a monoclinic GaInO3(1 0 0) slab (6.4 Å film) was studied in LDA, where its conduction band minimum below the vacuum level equals 5.2 eV.